A Cu interstitial in Sn$_2$HfMg$_2$Se$_8$ (space group P2$_1$2$_1$2$_1$) was studied in r2SCAN+rVV10 (remark: may include the filling of a band), where its Cu–host binding energy for a single guest atom equals 0.07 eV.